Computed values

| crystal | symmetry | method | result |
|---|---|---|---|
| AlGeW | I4mm | r2SCAN | number of 5d electrons per tungsten atom in filled states 5.2; W 5d-band center vs. E_F (occupied states) -2.19 eV; number of 3p electrons per aluminum atom in filled states 2.1; Al 3p-band center vs. E_F (occupied states) -4.08 eV; number of 4s electrons per germanium atom in filled states 1.2; Ge 4s-band center vs. E_F (occupied states) -8.68 eV |
| InSnIBr4 | C2/m | r²SCAN+rVV10 | number of 5s electrons per indium atom in filled states 0.9; In 5s-band center vs. VBM (occupied states) -6.52 eV; number of 5p electrons per indium atom in filled states 1.4; number of 5s electrons per tin atom in filled states 1.9; Sn 5s-band center vs. VBM (occupied states) -4.90 eV; number of 5p electrons per tin atom in filled states 1.5 |
| Cs5TaO4Cl2 | Amm2 | r²SCAN+rVV10 | number of 5p electrons per cesium atom in filled states 5.9; Cs 5p-band center vs. VBM (occupied states) -6.90 eV; number of 5d electrons per tantalum atom in filled states 2.6; Ta 5d-band center vs. VBM (occupied states) -2.05 eV; number of 2p electrons per oxygen atom in filled states 5.0; O 2p-band center vs. VBM (occupied states) -1.10 eV |
| Cu3LaO12Ti4 | Im-3 | r²SCAN+U | number of 5d electrons per lanthanum atom in filled states 1.2; La 5d-band center vs. E_F (occupied states) -5.09 eV; number of 4f electrons per lanthanum atom in filled states 0.2; La 4f-band center vs. E_F (occupied states) -3.97 eV; number of 3d electrons per copper atom in filled states 9.4; Cu 3d-band center vs. E_F (occupied states) -4.12 eV |
| GaInS2Te2Zn | P1 | r²SCAN+rVV10 | number of 3d electrons per zinc atom in filled states 10; Zn 3d-band center vs. VBM (occupied states) -6.65 eV; number of 5s electrons per indium atom in filled states 1.0; In 5s-band center vs. VBM (occupied states) -6.10 eV; number of 5p electrons per indium atom in filled states 1.6; number of 4s electrons per gallium atom in filled states 1.0 |
| ordered Hf2Se2.5S0.5 | C2/m | r2SCAN | number of 5d electrons per hafnium atom in filled states 3.0; number of 4p electrons per selenium atom in filled states 4.5; Se 4p-band center vs. E_F (occupied states) -3.68 eV; number of 3p electrons per sulfur atom in filled states 4.3; S 3p-band center vs. E_F (occupied states) -7.04 eV |
| CaY4Rh5 | P4/mmm | r2SCAN | number of 4d electrons per yttrium atom in filled states 2.0; Y 4d-band center vs. E_F (occupied states) -2.44 eV; number of 4d electrons per rhodium atom in filled states 8.5; Rh 4d-band center vs. E_F (occupied states) -2.24 eV |
| Mo2NPtW | P4/mmm | r2SCAN | number of 5d electrons per tungsten atom in filled states 4.7; W 5d-band center vs. E_F (occupied states) -3.19 eV; number of 4d electrons per molybdenum atom in filled states 5.0; Mo 4d-band center vs. E_F (occupied states) -2.94 eV; number of 5d electrons per platinum atom in filled states 8.8; Pt 5d-band center vs. E_F (occupied states) -3.96 eV |
| Ga3Pd4Y2 | Cmce | r2SCAN | number of 4p electrons per gallium atom in filled states 2.3; Ga 4p-band center vs. E_F (occupied states) -3.16 eV |
| BrF5Sn3 | P21/c | r2SCAN | number of 5s electrons per tin atom in filled states 1.8; Sn 5s-band center vs. VBM (occupied states) -3.73 eV; number of 5p electrons per tin atom in filled states 0.9; Sn 5p-band center vs. VBM (occupied states) -3.69 eV; number of 4p electrons per bromine atom in filled states 5.5; Br 4p-band center vs. VBM (occupied states) -1.38 eV |
| AlPb2S5Sn | Cmc21 | r2SCAN | number of 5p electrons per tin atom in filled states 1.8; number of 3p electrons per sulfur atom in filled states 4.7; S 3p-band center vs. E_F (occupied states) -3.44 eV |
| HfTiMoRh | P4mm | r2SCAN | number of 4d electrons per rhodium atom in filled states 8.3; Rh 4d-band center vs. E_F (occupied states) -3.05 eV |
| B4BaMn3O12 | R32 | r²SCAN+U | number of 5p electrons per barium atom in filled states 5.9; Ba 5p-band center vs. E_F (occupied states) -11.24 eV; number of 3d electrons per manganese atom in filled states 4.8; Mn 3d-band center vs. E_F (occupied states) -4.66 eV; number of 2p electrons per boron atom in filled states 1.0; B 2p-band center vs. E_F (occupied states) -5.98 eV |
| In2LaSr3 | Pmc21 | r2SCAN | number of 5d electrons per lanthanum atom in filled states 2.2; La 5d-band center vs. E_F (occupied states) -0.98 eV; number of 4f electrons per lanthanum atom in filled states 0.1; La 4f-band center vs. E_F (occupied states) -0.52 eV; number of 5s electrons per indium atom in filled states 1.5; In 5s-band center vs. E_F (occupied states) -5.01 eV |
| In4Bi | Cmce | r²SCAN+rVV10 | number of 5s electrons per indium atom in filled states 1.3; In 5s-band center vs. E_F (occupied states) -4.84 eV; number of 5p electrons per indium atom in filled states 1.7; In 5p-band center vs. E_F (occupied states) -3.45 eV; number of 6s electrons per bismuth atom in filled states 1.7; Bi 6s-band center vs. E_F (occupied states) -10.68 eV |
| CsNa2Sb | Pmmn | r²SCAN+rVV10 | number of 5p electrons per cesium atom in filled states 6.0; Cs 5p-band center vs. VBM (occupied states) -9.56 eV; number of 5s electrons per antimony atom in filled states 1.8; Sb 5s-band center vs. VBM (occupied states) -7.54 eV; number of 5p electrons per antimony atom in filled states 4.7; Sb 5p-band center vs. VBM (occupied states) -0.65 eV |
| CuInLaZn | F-43m | r2SCAN | number of 5d electrons per lanthanum atom in filled states 2.9; La 5d-band center vs. E_F (occupied states) -2.58 eV; number of 4f electrons per lanthanum atom in filled states 0.2; La 4f-band center vs. E_F (occupied states) -1.67 eV; number of 3d electrons per copper atom in filled states 9.7; Cu 3d-band center vs. E_F (occupied states) -3.05 eV |
| Ir2NiSi2Y | Imma | r2SCAN | number of 4d electrons per yttrium atom in filled states 2.1; Y 4d-band center vs. E_F (occupied states) -3.33 eV; number of 3d electrons per nickel atom in filled states 8.9; Ni 3d-band center vs. E_F (occupied states) -2.68 eV; number of 5d electrons per iridium atom in filled states 8.1; Ir 5d-band center vs. E_F (occupied states) -3.73 eV |
| C4H4CuIN2S | P-1 | r²SCAN+rVV10 | number of 1s electrons per hydrogen atom in filled states 0.6; H 1s-band center vs. VBM (occupied states) -7.96 eV; number of 3p electrons per sulfur atom in filled states 4.3; S 3p-band center vs. VBM (occupied states) -3.38 eV; number of 5p electrons per iodine atom in filled states 5.6; I 5p-band center vs. VBM (occupied states) -2.34 eV |
| CoSi2Tb | Cmcm | r2SCAN | number of 5d electrons per terbium atom in filled states 2.3; Tb 5d-band center vs. E_F (occupied states) -2.89 eV; number of 3d electrons per cobalt atom in filled states 8.1; Co 3d-band center vs. E_F (occupied states) -1.73 eV; number of 3p electrons per silicon atom in filled states 2.9; Si 3p-band center vs. E_F (occupied states) -3.56 eV |
| Ca3Ga2 | C2/c | r2SCAN | number of 4s electrons per gallium atom in filled states 1.5; Ga 4s-band center vs. E_F (occupied states) -5.87 eV; number of 4p electrons per gallium atom in filled states 3.2; Ga 4p-band center vs. E_F (occupied states) -1.38 eV |
| As2La6Ni | P-62m | r²SCAN+rVV10 | number of 5d electrons per lanthanum atom in filled states 2.3; La 5d-band center vs. E_F (occupied states) -1.64 eV; number of 4f electrons per lanthanum atom in filled states 0.2; La 4f-band center vs. E_F (occupied states) -1.34 eV; number of 3d electrons per nickel atom in filled states 8.8; Ni 3d-band center vs. E_F (occupied states) -2.03 eV |
| NbPd6Te | P4/mmm | r2SCAN | number of 4d electrons per niobium atom in filled states 3.9; Nb 4d-band center vs. E_F (occupied states) -3.42 eV; number of 4d electrons per palladium atom in filled states 9.3; Pd 4d-band center vs. E_F (occupied states) -3.10 eV; number of 5s electrons per tellurium atom in filled states 1.8; Te 5s-band center vs. E_F (occupied states) -12.19 eV |
| La2RuSi3 | Fmmm | r2SCAN | number of 5d electrons per lanthanum atom in filled states 2.1; La 5d-band center vs. E_F (occupied states) -2.29 eV; number of 4f electrons per lanthanum atom in filled states 0.2; La 4f-band center vs. E_F (occupied states) -1.37 eV; number of 4d electrons per ruthenium atom in filled states 7.5; Ru 4d-band center vs. E_F (occupied states) -1.77 eV |
| FeNiRhV | Pmmm | r2SCAN | number of 4d electrons per rhodium atom in filled states 8.4; Rh 4d-band center vs. E_F (occupied states) -3.35 eV |
| BaGe2MnS6 | C2/c | r2SCAN | number of 5p electrons per barium atom in filled states 6.0; Ba 5p-band center vs. VBM (occupied states) -12.25 eV; number of 3d electrons per manganese atom in filled states 5.3; Mn 3d-band center vs. VBM (occupied states) -2.57 eV; number of 4s electrons per germanium atom in filled states 1.2; Ge 4s-band center vs. VBM (occupied states) -10.47 eV |
| As4Cu2La3Zn2 | P-3m1 | r2SCAN | number of 3d electrons per zinc atom in filled states 10; Zn 3d-band center vs. E_F (occupied states) -8.24 eV; number of 4s electrons per arsenic atom in filled states 1.6; As 4s-band center vs. E_F (occupied states) -11.78 eV; number of 4p electrons per arsenic atom in filled states 4.1; As 4p-band center vs. E_F (occupied states) -3.64 eV |
| TlAlCl4 (thallium(I) tetrachloroaluminate) | Pnma | r²SCAN+rVV10 | number of 6s electrons per thallium atom in filled states 2.0; Tl 6s-band center vs. VBM (occupied states) -2.44 eV; number of 6p electrons per thallium atom in filled states 0.6; number of 3p electrons per aluminum atom in filled states 1.5; number of 3p electrons per chlorine atom in filled states 5.5; Cl 3p-band center vs. VBM (occupied states) -1.56 eV |
| CaGe2NiRu | I-4m2 | r2SCAN | number of 3d electrons per nickel atom in filled states 8.9; Ni 3d-band center vs. E_F (occupied states) -2.20 eV; number of 4d electrons per ruthenium atom in filled states 7.6; Ru 4d-band center vs. E_F (occupied states) -2.58 eV; number of 4s electrons per germanium atom in filled states 1.5; Ge 4s-band center vs. E_F (occupied states) -9.26 eV |
| Ag4CuPd7 | P-3m1 | r2SCAN | number of 4d electrons per palladium atom in filled states 9.4; Pd 4d-band center vs. E_F (occupied states) -2.23 eV; number of 3d electrons per copper atom in filled states 9.8; Cu 3d-band center vs. E_F (occupied states) -2.05 eV; number of 4d electrons per silver atom in filled states 9.9; Ag 4d-band center vs. E_F (occupied states) -4.38 eV |
| Ga2PdRh | P4/mmm | r2SCAN | number of 4p electrons per gallium atom in filled states 2.1; Ga 4p-band center vs. E_F (occupied states) -4.69 eV |
| Ag4La5Pd | P4/mmm | r2SCAN | number of 5d electrons per lanthanum atom in filled states 2.2; La 5d-band center vs. E_F (occupied states) -1.80 eV; number of 4f electrons per lanthanum atom in filled states 0.2; La 4f-band center vs. E_F (occupied states) -1.61 eV; number of 4d electrons per palladium atom in filled states 9.2; Pd 4d-band center vs. E_F (occupied states) -3.22 eV |